First-principles data

Crystal, Space group, Functional, Result
Al2Te5, Cmc21, r²SCAN+rVV10, electron mass (along a) 0.18 m_e; electron mass (along c) 0.79 m_e; electron mass (along b) 2.5 m_e
Sn2Se3S, R-3m, r²SCAN+rVV10, electron mass (in the ab plane) 0.32 m_e; electron mass (along c) 0.51 m_e
orthorhombic BaBe2Ge2O7, Pmn2_1, DFT-r2SCAN, electron mass (along b) 0.45 m_e; electron mass (along c) 0.45 m_e; electron mass (along a) 0.47 m_e
rhombohedral Cs6PbBr8, R-3, r²SCAN+rVV10, electron mass (in the ab plane) 2.8 m_e; electron mass (along c) 6.5 m_e
monoclinic Li2V(AsO4)(CO3), P2_1/m, DFT-r2SCAN, electron mass (along b) 2.7 m_e
monoclinic LaZnFe2O6, Pm, r²SCAN+U, electron mass (at 2° from [101]) 0.28 m_e; electron mass (along [10−1]) 1.1 m_e; electron mass (along b) 1.2 m_e
orthorhombic Sc3O2F5, Pnma, DFT-r2SCAN, electron mass (along a) 4.7 m_e; electron mass (along c) 5.2 m_e; electron mass (along b) 8.0 m_e
Ca4PbSn, P4/mmm, DFT-r2SCAN, electron mass (in the ab plane) 0.47 m_e; electron mass (along c) 0.44 m_e
monoclinic Rb2Pu3ZrO12, Cm, DFT-r2SCAN, electron mass (at 22° from the normal to the ab plane) 3.0 m_e; electron mass (along b) 8.6 m_e; electron mass (at 2° from [10−1]) 27 m_e
monoclinic C12H8N4Nd2O14, C2/c, r²SCAN+rVV10, electron mass (at 9° from c) 8.6 m_e; electron mass (at 9° from the normal to the bc plane) 22 m_e; electron mass (along b) 22 m_e
monoclinic C8H12Ag2N4O6S, C2/c, r²SCAN+rVV10, electron mass (along a) 0.93 m_e; electron mass (along b) 1.8 m_e
KTl3In2Cl6, C2/m, r²SCAN+rVV10, electron mass (at 3° from the normal to the bc plane) 0.46 m_e; electron mass (across that direction) 0.40 m_e
trigonal BiGaV2O8, P-3m1, DFT-r2SCAN, electron mass (in the ab plane) 1.4 m_e
Bi2MgHfO6, P21/c, DFT-r2SCAN, electron mass (at 10° from the normal to the bc plane) 0.46 m_e; electron mass (at 10° from c) 0.73 m_e; electron mass (along b) 1.5 m_e
triclinic C28H16Cd2N4O8, P-1, r²SCAN+rVV10, electron mass (at 10° from b) 2.1 m_e; electron mass (at 13° from a) 4.6 m_e
rhombohedral YIn2CrS6, R3, DFT-r2SCAN, electron mass (in the ab plane) 2.2 m_e; electron mass (along c) 2.3 m_e
monoclinic Cs3SmTb2Te6, C2/m, r²SCAN+rVV10, electron mass (along b) 0.40 m_e; electron mass (along a) 0.41 m_e; electron mass (normal to the ab plane) 0.61 m_e
triclinic C7H8N2O2, P-1, r²SCAN+rVV10, electron mass (along a) 2.9 m_e; electron mass (at 7° from [111]) 12 m_e
orthorhombic La3CmO7, Cmcm, DFT-r2SCAN, electron mass (along a) 3.5 m_e; electron mass (along b) 4.9 m_e; electron mass (along c) 5.8 m_e
triclinic C18H20B2F6MnN12Sb, P-1, r²SCAN+rVV10, electron mass (at 8° from b) 3.1 m_e; electron mass (at 10° from the normal to the bc plane) 10 m_e
trigonal Rb2PaCl6, P-3m1, r²SCAN+rVV10, electron mass (in the ab plane) 5.8 m_e
tetragonal ScPaTi2O8, I-4, DFT-r2SCAN, electron mass (in the ab plane) 7.2 m_e
monoclinic CaNTe, P2_1/c, r²SCAN+rVV10, electron mass (at 3° from c) 0.96 m_e; electron mass (along b) 1.3 m_e; electron mass (at 3° from the normal to the bc plane) 5.9 m_e
Na2Pa2O5Cl2, I4/mmm, DFT-r2SCAN, electron mass (in the ab plane) 6.4 m_e
Na3GeSe3, P21/c, r²SCAN+rVV10, electron mass (along b) 0.69 m_e; electron mass (at 11° from the normal to the bc plane) 0.83 m_e; electron mass (at 11° from c) 1.9 m_e
rhombohedral FrYSe2, R-3m, r²SCAN+rVV10, electron mass (in the ab plane) 0.43 m_e; electron mass (along c) 0.55 m_e
rhombohedral TlAgB2Br8, R-3, r²SCAN+rVV10, electron mass (in the ab plane) 0.61 m_e; electron mass (along c) 1.0 m_e
Rb2CdUSe4, P2/m, r²SCAN+rVV10, electron mass (along b) 2.9 m_e; electron mass (along c) 11 m_e
triclinic CsAlAs2O7, P-1, DFT-r2SCAN, electron mass (at 9° from [110]) 0.45 m_e; electron mass (at 18° from [011]) 0.49 m_e; electron mass (at 17° from [1−11]) 0.56 m_e
DyVO4, I41/a, DFT-r2SCAN, electron mass (in the ab plane) 2.3 m_e; electron mass (along c) 15 m_e
monoclinic K2In2RuO6, C2/m, DFT-r2SCAN, electron mass (along a) 0.75 m_e; electron mass (along b) 0.89 m_e
monoclinic Ag2NiCr2S6, C2/m, DFT-r2SCAN, electron mass (at 9° from c) 0.98 m_e; electron mass (at 9° from the normal to the bc plane) 1.4 m_e; electron mass (along b) 3.5 m_e